{"formula": "LaMg3Sc2", "sg": "P4/mmm", "xc": "DFT-r2SCAN", "principal component of the electric field gradient at the lanthanum site [×10²¹ V/m²]": -14.2, "η_Q(La)": 0.00, "magnitude of C_Q(La) [MHz]": 70.9, "maximum lanthanum nuclear quadrupole resonance (NQR) frequency [MHz]": 15.2, "principal component of the electric field gradient at the scandium site [×10²¹ V/m²]": 0.71, "η_Q(Sc)": 0.00}